Calculated properties

[r²SCAN on HSE06 geometries] ordered Hf0.5Zr0.5O2 (space group Pc), complex of N replacing O and Sr replacing Hf, polar orthorhombic phase, Hf and Zr in alternate (001) planes, charge 0, spin 1/2, on the O site with 2 Hf and 1 Zr at a mean 2.11 Å, about C1 symmetry: net spin magnetization summed over all Hf sites = 0.01 electrons, net spin magnetization summed over all N sites = 0.73 electrons, net spin magnetization summed over all O sites = 0.26 electrons, net spin magnetization summed over all Sr sites = 0.00 electrons, net spin magnetization summed over all Zr sites = 0.00 electrons
[hybrid DFT (HSE06)] monoclinic HfO2 (space group P21/c), Zr on Hf's site next to a vacancy of O, charge -1, spin 1/2, on the O site with 4 Hf at a mean 2.20 Å, about C1 symmetry: net spin magnetization summed over all Hf sites = 0.31 electrons, net spin magnetization summed over all O sites = 0.27 electrons, net spin magnetization summed over all Zr sites = 0.42 electrons
[r²SCAN on HSE06 geometries] β-trisilicon tetranitride, complex of Hf replacing Si and O replacing N, charge 0, spin 1/2, on the N site with 3 Si at a mean 1.73 Å, about Cs symmetry (remark: this charge is never the stable one): net spin magnetization summed over all Hf sites = 0.45 electrons, net spin magnetization summed over all N sites = 0.27 electrons, net spin magnetization summed over all O sites = 0.03 electrons, net spin magnetization summed over all Si sites = 0.25 electrons
[r²SCAN on HSE06 geometries] α-quartz silicon dioxide (space group P3221), complex of Hf replacing Si and Zr replacing Si, charge -1, spin 1/2, about C1 symmetry (remark: a lower, rearranged state exists): net spin magnetization summed over all Hf sites = 0.22 electrons, net spin magnetization summed over all O sites = 0.33 electrons, net spin magnetization summed over all Si sites = 0.01 electrons, net spin magnetization summed over all Zr sites = 0.44 electrons
[DD-PBE0 on HSE06 geometries] C-type yttrium(III) oxide, complex of Hf replacing Y and N replacing O, charge -1, spin 1/2, on the Y site with 6 O at a mean 2.28 Å, about C1 symmetry: net spin magnetization summed over all Hf sites = 0.00 electrons, net spin magnetization summed over all N sites = 0.00 electrons, net spin magnetization summed over all O sites = 0.39 electrons, net spin magnetization summed over all Y sites = 0.60 electrons
[hybrid DFT (HSE06)] A-type lanthanum(III) oxide, complex of Hf replacing La and Sr replacing La, charge +1, spin 1/2, about C1 symmetry (remark: a lower, rearranged state exists): net spin magnetization summed over all Hf sites = -0.01 electrons, net spin magnetization summed over all La sites = -0.01 electrons, net spin magnetization summed over all O sites = 1.02 electrons, net spin magnetization summed over all Sr sites = 0.00 electrons